We ran r2SCAN on tetragonal FeSe4V4 (space group I4/m) (at the lattice parameters of V4FeS4) and found that its magnetic moment is 0.21 μB per atom.
When monoclinic C8H5NiS5 (space group P21) (under 3 GPa pressure) is calculated with AK13, the magnetic moment is 0.05 μB per atom.
When monoclinic C14H24N2NiO15P4 (space group C2/c) (+2% (001) biaxial strain, out-of-plane dimension fixed) is calculated with HSE06, the magnetic moment is 0.03 μB per atom.
When MnCo3Pd (space group Imm2) (-1.2% biaxial strain in the (010) plane) is calculated with r2SCAN, the magnetic moment is 1.79 μB per atom.